Calculated properties

| compound | space group | case | functional | remark | result |
|---|---|---|---|---|---|
| cubic nickel disilicide | Fm-3m, #225 | cubic fluorite phase, [100] tensile loading, zero lateral and shear stresses | DFT (r2SCAN) | past the first instability in r2SCAN | transverse strain (along [010], at 70% tensile strain) -11.3 % |
| cubic platinum dialuminide | Fm-3m, #225 | cubic fluorite phase, [210] tensile loading, zero lateral and shear stresses | DFT (r2SCAN) | - | transverse strain (perpendicular to the load and to [001], at 1% tensile strain) -0.3 %; transverse strain (perpendicular to the load and to [001], at 2.5% tensile strain) -0.8 %; transverse strain (perpendicular to the load and to [001], at 5% tensile strain) -1.5 %; transverse strain (perpendicular to the load and to [001], at 7.5% tensile strain) -2.2 % |
| cubic gallium(III) antimonide | F-43m, #216 | compressed along the [111] axis, cell otherwise free to relax | DFT (r2SCAN) | - | transverse strain (along [1-10], at 0.8% compressive strain) 0.1 %; transverse strain (along [1-10], at 2% compressive strain) 0.4 %; transverse strain (along [1-10], at 4% compressive strain) 0.8 %; transverse strain (along [1-10], at 6% compressive strain) 1.3 %; transverse strain (along [1-10], at 8% compressive strain) 1.9 %; transverse strain (along [1-10], at 10% compressive strain) 2.5 % |
| elemental ruthenium | P6_3/mmc, #194 | ordered substitutional alloy with Ge occupying 1/16 of the Ru sites, neutral Ru15Ge supercell, space group P-6m2, uniaxial tension along [0001], all other stress components relaxed | DFT (r2SCAN) | run without spin, though a magnetic state lies lower at the highest stress | transverse strain (perpendicular to the load and to [2-1-10], at 1% tensile strain) -0.3 %; transverse strain (perpendicular to the load and to [2-1-10], at 2.5% tensile strain) -0.6 %; transverse strain (perpendicular to the load and to [2-1-10], at 5% tensile strain) -1.1 %; transverse strain (perpendicular to the load and to [2-1-10], at 7.5% tensile strain) -1.6 %; transverse strain (perpendicular to the load and to [2-1-10], at 8.8% tensile strain) -1.8 %; transverse strain (perpendicular to the load and to [2-1-10], at 10% tensile strain) -2.0 % |
| cubic scandium trialuminide | Pm-3m, #221 | L1_2 structure, at 8 GPa hydrostatic pressure, uniaxial tension along [100], other stresses relaxed, stress and strain measured from the pressurized state | DFT (r2SCAN) | past the first instability in r2SCAN | transverse strain (along [010], at 17.5% tensile strain) -2.8 %; transverse strain (along [010], at 20% tensile strain) -3.1 %; transverse strain (along [010], at 22.5% tensile strain) -3.3 %; transverse strain (along [010], at 25% tensile strain) -3.5 %; transverse strain (along [010], at 27.5% tensile strain) -3.8 %; transverse strain (along [010], at 30% tensile strain) -4.1 % |
| Cu | Fm-3m | ordered alloy with Ti on 1 of 16 Cu sites, neutral Cu15Ti cell of symmetry Im-3m, in tension along [110], other stresses relaxed | DFT (r2SCAN) | - | transverse strain (perpendicular to the load and to [001], at 1% tensile strain) 0.2 %; transverse strain (perpendicular to the load and to [001], at 2.5% tensile strain) 0.5 %; transverse strain (perpendicular to the load and to [001], at 5% tensile strain) 1.1 %; transverse strain (perpendicular to the load and to [001], at 6.2% tensile strain) 1.7 %; transverse strain (perpendicular to the load and to [001], at 7.5% tensile strain) 2.3 %; transverse strain (perpendicular to the load and to [001], at 10% tensile strain) 4.6 % |
| SrF2 | Fm-3m | fluorite-type structure, in tension along [100], other stresses relaxed | DFT (r2SCAN) | - | transverse strain (along [010], at 15% tensile strain) -3.2 % |
| indium monophosphide | F-43m, #216 | ordered substitutional alloy with Al occupying 1/8 of the In sites, neutral In7AlP8 supercell, space group F-43m, uniaxial tension along [111], all other stress components relaxed | DFT (r2SCAN) | - | transverse strain (perpendicular to the load and to [1-10], at 1% tensile strain) -0.2 %; transverse strain (perpendicular to the load and to [1-10], at 2.5% tensile strain) -0.5 %; transverse strain (perpendicular to the load and to [1-10], at 5% tensile strain) -1.0 %; transverse strain (perpendicular to the load and to [1-10], at 7.5% tensile strain) -1.4 %; transverse strain (perpendicular to the load and to [1-10], at 10% tensile strain) -1.7 %; transverse strain (perpendicular to the load and to [1-10], at 12.5% tensile strain) -1.9 % |
| germanium | Fd-3m, #227 | ordered substitutional alloy with O occupying 1/16 of the Ge sites, charge-neutral Ge15O supercell, space group Imm2, [111] tensile loading, all other stresses zero | DFT (r2SCAN) | the cell distorts with no load, and only one orientation of that was followed | transverse strain (along [01-1], at 1% tensile strain) -0.1 %; transverse strain (along [01-1], at 2.5% tensile strain) -0.3 %; transverse strain (along [01-1], at 5% tensile strain) -0.6 %; transverse strain (along [01-1], at 7.5% tensile strain) -0.8 %; transverse strain (along [01-1], at 10% tensile strain) -0.9 %; transverse strain (along [01-1], at 12.5% tensile strain) -1.2 % |
| trigonal hafnium(IV) sulfide | P-3m1, #164 | 1T polytype, pulled in tension in the [10-10] direction, other stresses relaxed | r2SCAN+rVV10 | - | transverse strain (perpendicular to the load and to [-12-10], at 1% tensile strain) -0.2 %; transverse strain (perpendicular to the load and to [-12-10], at 2.5% tensile strain) -0.5 %; transverse strain (perpendicular to the load and to [-12-10], at 5% tensile strain) -1.0 %; transverse strain (perpendicular to the load and to [-12-10], at 7.5% tensile strain) -1.6 %; transverse strain (perpendicular to the load and to [-12-10], at 10% tensile strain) -2.4 %; transverse strain (perpendicular to the load and to [-12-10], at 12.5% tensile strain) -3.2 % |
| cubic nickel | Fm-3m, #225 | tensile loading in the [211] direction, uniaxial stress state | DFT (PBEsol) | past the first instability in PBEsol | transverse strain (perpendicular to the load and to [01-1], at 10% tensile strain) -2.7 %; transverse strain (perpendicular to the load and to [01-1], at 12.5% tensile strain) -3.4 %; transverse strain (perpendicular to the load and to [01-1], at 15% tensile strain) -4.3 %; transverse strain (perpendicular to the load and to [01-1], at 17.5% tensile strain) -5.2 %; transverse strain (perpendicular to the load and to [01-1], at 20% tensile strain) -6.3 %; transverse strain (perpendicular to the load and to [01-1], at 22.5% tensile strain) -7.4 % |
| orthorhombic zirconium(IV) oxide | Pca2_1, #29 | polar orthorhombic, axes b < c < a, uniaxial tension along [001], other stresses relaxed | DFT (r2SCAN) | - | transverse strain (along [100], at 8.8% tensile strain) -0.9 %; transverse strain (along [100], at 10% tensile strain) -0.5 % |